β-Ga2O3 (C2/m), Be on Ga's site next to interstitial H, charge +1, spin 1/2, on the Ga site with 4 O at a mean 1.84 Å, about C1 symmetry, nucleus: Ga with 4 O at 1.83 to 1.87 Å, 3.23 Å from the atom with the most spin
functional: DD-PBE0 on HSE06 geometries
remark: the isotropic part lacks core polarization
⁶⁹Ga isotropic hyperfine coupling: -25.3 MHz
Ga-69 dipolar hyperfine constant A_dip (A∥ = A_iso + 2A_dip): 0.54 MHz

beta-trisilicon tetranitride (P63/m), K substitutional on Si (KSi), charge state -3, off-site K (interstitial–vacancy-like), free-carrier scattering neglected, defect concentration 1×10²⁰ cm⁻³, directionally averaged
functional: HSE06 (partly with r2SCAN force constants) + T-matrix and Boltzmann transport
remark: the same calculation in r2SCAN missed its lab check on dopants that give free carriers; this method makes the pure crystal's conductivity far too high; rough, as a distortion around the defect is nearly unstable
phonon thermal conductivity at room temperature with the defect's mass mismatch but unchanged force constants: 190 W/(m K)

monoclinic HfO2 (P21/c), Lu on Hf's site next to Ta on Hf's site, charge -1, spin 1/2, about C1 symmetry, nucleus: O with 1 Ta at 2.03 Å and 2 Hf at 2.07 to 2.12 Å, 2.03 Å from the atom with the most spin
functional: hybrid DFT (HSE06)
¹⁷O isotropic hyperfine coupling constant: 4.07 MHz
¹⁷O dipolar hyperfine coupling T (A∥ = a_iso + 2T): -3.32 MHz
C_Q(¹⁷O): -1.66 MHz
quadrupole asymmetry parameter: 0.85
local spin population from Voronoi analysis: 0.035 electrons
spin-up minus spin-down s occupation in the atom's PAW sphere: -0.001 electrons

Ge(100)-(2×1):H,OH with one of each on every dimer and all OH along the same edge of the row, surface O atom (bonded to H, and to C of the adsorbate; donating an H bond to O; 0.7 Å above the adsorbate-free surface's top heavy atom) beside reacted hexafluoroacetylacetone (enol) (turned into C5H3F6O3 (with OH from the slab, on Ge)), areal coverage of 0.78 per square nanometer
functional: r2SCAN on r2SCAN+rVV10 geometries
remark: other products may be lower
Q_Bader of O (ground state): -1.26 e
net Bader charge of the core-ionized oxygen atom, core-hole charge included: -0.76 e

reaction IrCp(CO)2* → IrCp(CO)* + CO* on Ir(111) precovered with 3.7 NH per nm², 1.61 nm² surface supercell
functional: harmonic transition-state theory on r2SCAN+rVV10//rev-vdW-DF2
remark: the same calculation in rev-vdW-DF2 missed its lab check on clean surfaces' barriers; an adsorbate's ring lies on the surface, and has nearly left its metal; the layer has a lower arrangement that the search missed; the search may have missed a lower arrangement of the layer; may be too fast, as any rise to the separated fragments isn't counted
log10 of the forward rate constant in s⁻¹ at 200 °C: 8.1
log10 of the forward rate constant in s⁻¹ at 300 °C: 8.9
log10 of the forward rate constant in s⁻¹ at 400 °C: 9.5

amorphous In-Ga-Zn-O (In:Ga:Zn = 1:2:1), Zn atom (bonded to 4 O at 1.90 to 2.02 Å), quenched sample no. 5, free of defects
functional: r2SCAN with semicore states
remark: such values missed their lab check; a learned potential made the glass
⁶⁷Zn NMR quadrupolar coupling parameter C_Q: 17.1 MHz

amorphous In-Ga-Zn-O (In:Ga:Zn = 1:1:4), O atom (bonded to 1 In, 1 Ga and 1 Zn; 3.00 Å from the defect) at an O vacancy holding one H (charge +1; as H on metal; the missing O was bonded to 1 In, 1 Ga and 2 Zn; nearest metals Ga at 1.8 Å, Zn at 2.0 Å, In at 2.5 Å, Zn at 2.6 Å and Ga at 3.2 Å)
functional: DFT (r2SCAN)
remark: such values missed their lab check; a learned potential made the glass; the sign means little, as η is near 1
electric quadrupole coupling constant C_Q of the O-17 nucleus: 4.57 MHz
η (EFG): 0.92

amorphous In-Ga-Zn oxide (In:Ga:Zn = 3:2:1), O atom (neighbours Ga at 1.81 Å (which has 4 O), Ga at 1.85 Å (4 O), Zn at 1.96 Å (4 O)), defect-free, quenched sample 7, 1 eV broadening, energy scale calibrated to ZnO's measured peak
functional: r2SCAN with half a core hole
remark: such values missed their lab check; a learned potential made the glass
onset energy of the oxygen K-edge NEXAFS spectrum at the 0.25 Mb level: 532.92 eV
O K-edge XAS centroid (528–548 eV): 539.37 eV
position of the only O K-edge absorption peak: 538.4 eV

SiCl(CH3)3 + CH3 → SiCl(CH2)(CH3)2 + CH4 (abstraction, gas phase)
functional: CCSD(T)//ωB97X-D3(BJ)
Δ_rH(298 K): -11.7 kJ/mol

amorphous In-Ga-Zn-O (In:Ga:Zn = 1:4:1), In atom (neighbours O at 2.01, 2.05, 2.07 and 2.08 Å; nearest metal Ga at 3.16 Å; 3.41 Å from the defect) at an O vacancy holding one H (charge 0; as H on metal; the missing O was bonded to 3 Ga; nearest metals Ga at 1.8 Å, Ga at 2.1 Å, Ga at 2.3 Å, Zn at 2.8 Å and Ga at 3.1 Å)
functional: DFT (r2SCAN)
remark: not checked against measurements; a learned potential made the glass; this method's Ga and In couplings were 30 to 70% too small in two measured radicals; the isotropic part lacks core polarization; this form is never the stable one in HSE06
isotropic hyperfine constant A_iso of ¹¹⁵In: 136 MHz
principal hyperfine parameter A_ii of ¹¹⁵In (smallest in magnitude): 134 MHz
¹¹⁵In hyperfine interaction along the principal axis of second-strongest coupling: 134 MHz
strongest principal hyperfine coupling to the indium-115 nucleus: 140 MHz

bare In0.5Ga0.5As(110) surface, surface As atom (bonded to Ga and As, and to Cl of the adsorbate; 0.1 Å above the adsorbate-free surface's top heavy atom) beside reacted ClF3 (split into Cl (on As and In), F (on Ga), F (on In) and F (on Ga and In)), areal coverage of 0.69 per square nanometer
functional: r2SCAN ΔSCF on r2SCAN+rVV10 geometries
remark: its lab check passed, but had no case like this; the alloy is an ordered stand-in; its calibration, in a metal, may not carry over; other products may be lower; less sure, as electrons probably drifted into a level that the hole pulls down
As 3d5/2 binding energy (referenced to the vacuum level of the adsorbate-free surface, calibrated to one measured line): 46.90 eV

(0001) surface of α-Al2O3, hydroxylated with 15.3 bridging OH per nm², reaction O-Zr(NMe2)3* + H2O → O-Zr(NMe2)2(OH)* + HNMe2 (co-reactant's ligand exchange; following O-H* + Zr(NMe2)4 → O-Zr(NMe2)3* + HNMe2; the grafted Zr is bonded to one O and two OH of the surface), 1.37 nm² surface cell
functional: transition-state theory on RPBE//r2SCAN+rVV10
remark: r2SCAN+rVV10 missed its lab check on barriers; a lower path may exist
decimal log of the rate constant in s⁻¹ for passing the barrier from an intermediate at 100 °C: 3.8
decimal log of the rate constant in s⁻¹ for passing the barrier from an intermediate at 200 °C: 5.4
decimal log of the rate constant in s⁻¹ for passing the barrier from an intermediate at 300 °C: 6.5
decimal log of the rate constant in s⁻¹ for passing the barrier from an intermediate at 400 °C: 7.3

amorphous In-Zn mixed oxide with a molar In-to-Zn ratio of 1:2, Zn atom (bonded to 4 O; 2.73 Å from the defect) at an O vacancy holding one H (charge +1; as H on metal; the missing O was bonded to 2 In and 2 Zn; nearest metals Zn at 1.9 Å, In at 2.1 Å, In at 2.2 Å, Zn at 2.7 Å and Zn at 3.4 Å)
functional: LAK on r2SCAN geometries
remark: such values missed their lab check; a learned potential made the glass; includes a lasting rearrangement of the glass
⁶⁷Zn NMR quadrupolar coupling parameter C_Q: 27.1 MHz

gaseous Hf(NH2)(NMe2), name: amido(dimethylamido)hafnium
functional: binary-encounter-Bethe (BEB) theory on G0W0 levels//ωB97X-D3(BJ)
remark: not checked against measurements
maximum total electron-impact ionization cross section: 18.0 Å²
electron energy E_max at peak ionization cross section: 64 eV

O2 as a molecular interstitial in an amorphous InGaZnO4 model obtained by cooling at 270 K ps⁻¹, averaged over sites neighbouring voids
functional: r2SCAN + transition-state theory
remark: a learned potential made the glass; not checked against measurements; it may sooner change its charge at most sites; a lower hop is often missed; one hop doesn't show how mobile it is
log10 of the lowest-energy-barrier O2 hop rate per second at 100 °C (charge 0): -8.5
log10 of the lowest-energy-barrier O2 hop rate per second at 250 °C (charge 0): -2.7
log10 of the lowest-energy-barrier O2 hop rate per second at 400 °C (charge 0): 0.6

BiSbTe3 (P2/m), Zn interstitial defect (Zn_i), alloy with ordered site occupancies
functional: r2SCAN+rVV10
d_min(Zn–Te), q = +2: 2.55 angstrom
d_min(Zn–Sb), q = 0: 2.60 angstrom

α-quartz SiO2(0001) with 9.7 geminal silanols per nm², after adding 2.8 HF per nm², one impact of a neutral 50 eV Ar atom, incident along the normal, on a line that passes 1.49 Å from H 2.4 Å above the top and 1.65 Å from O 1.6 Å above the top, slab at 0 K, depths below the host's highest atom, negative above it
functional: r2SCAN molecular dynamics
remark: the total energy wasn't well conserved; one trajectory, not a mean
slab kinetic energy at 0.8 fs: 0.00 eV
slab kinetic energy at 5 fs: 0.00 eV
slab kinetic energy at 9.2 fs: 0.00 eV
slab kinetic energy at 13.4 fs: 0.14 eV
slab kinetic energy at 17.6 fs: 1.19 eV
slab kinetic energy at 22 fs: 3.80 eV

amorphous In-Ga-Zn oxide (In:Ga:Zn = 5:1:3), H atom (neighbours Zn at 1.68 Å (which has 4 O), In at 1.94 Å (5 O); nearest O at 2.27 and 2.52 Å) at interstitial H (charge -1; as H on metal; nearest metals Zn at 1.7 Å, In at 1.9 Å, In at 2.7 Å, In at 3.3 Å and Ga at 3.3 Å)
functional: DFT (r2SCAN)
remark: such values missed their lab check, which had only other elements; a learned potential made the glass; usually not the lowest form at this charge; the sign means little, as η is near 1
NQCC C_Q for ²H: 0.037 MHz
η (EFG): 0.93

a-Ta3N5, reaction Ta-N + NH3 → Ta-NH2 + H-N of one molecule with one Ta-N bond, local geometry of one site picked for low-energy transition and final states: 2.2 Å bond from the attacked Ta (6 N ligands) to the leaving N (bound to 3 Ta, angles to the bond 94° and 172°)
functional: PBE0-D3(BJ) on r2SCAN+rVV10 geometries
remark: the same calculation in r2SCAN+rVV10 missed its lab check on reaction energies; a learned potential made the glass; other bonds change too; the search is unsure in glasses with a metal; the attacked bond doesn't fully break
product-state energy with the free molecule plus empty glass as the zero of energy (negative = more stable): -0.94 eV

an O vacancy with added N near the interface of amorphous HfO2 on amorphous In3GaZn2O8, 0.1 Å into the amorphous HfO2 from interface 1
functional: HISS
remark: one site in one model; includes a wider rearrangement of the stack; the same calculation in HSE06 missed its lab check
(+5/+4) charge transition level above the VBM of amorphous In3GaZn2O8: 1.78 eV
(+5/+1) charge transition level above the VBM of amorphous In3GaZn2O8: 2.01 eV

porous organosilicate glass (SiCOH) with a CH3:Si ratio of 2:3 (Si27C18O45H54 model), reaction Si-O + CH3OH → Si-OCH3 + H-O of one molecule with one Si-O bond, at one 1.64 Å bond picked for a low transition state, with the attacked Si bonded to 3 O and 1 C, and the leaving O to 2 Si at an angle of 128° to the bond, before the molecule comes
functional: r2SCAN+rVV10
remark: the glass is a bond-switching model
Bader charge on the attacked Si atom: 3.14 e
Bader charge of the leaving oxygen: -1.64 e

wurtzite ZnO doped with In (8.33% of cation sites), charge-compensated by cation vacancies (4.17% of cation sites), fully relaxed Zn42In4O48 supercell, one special quasi-random structure
functional: r2SCAN+rVV10
mass per unit volume: 5.763 g/cm3
ω_eff,⊥ of the polar phonons (⊥ c): 394 cm^-1
effective polar-mode frequency along the c-axis: 313 cm^-1

(110) MgF2, ligand transfer F* + SiCl(CH3)3 → Cl* + SiF(CH3)3, which hands Cl to a top Mg atom (originally bonded to 5 F), surface unit cell of 1.58 nm²
functional: RPBE//r2SCAN+rVV10
remark: not checked against measurements
energy of the most stable bound state found, relative to the separated reactants: -0.16 eV

titanium disilicide (TiSi2) (Fddd), Al randomly substituted for Si, mean over directions with stationary atoms, defect-to-lattice-site ratio 11.9:100, or 18% of the silicon positions
functional: LDA + Kubo-Greenwood on PBEsol geometries
residual resistivity ρ_0: 29.9 micro-ohm cm
concentration-normalised residual resistivity of the defects: 2.5 μΩ cm per % of sites